DFT-r2SCAN gives intermetallic Ag₅Al₂ (C2/c) a volume per atom of 16.6 Å³ per atom.

DFT-r2SCAN gives Li₂Ni₃F₈ (lithium nickel fluoride) (P4₃32) a bulk modulus B_0 of 56 GPa.

DFT-HSE06 predicts that AlGaAg₂Se₂S₂ (C2) has a volume per atom of 23.2 Å³ per atom.

r2SCAN with independent particles and HSE06's gap gives Sr2Ti3O8 (C2/m) (gap: HSE06, wavelength: 589, thickness: 500) a difference in optical absorption threshold between polarizations of 0.10 eV, an α(589 nm) of 0.00 per μm, a theoretical maximum solar cell efficiency for a film 500 nm thick of 0.0 %, an ε_∞ (IPA) of 4.14 and an Abbe value of 27.3.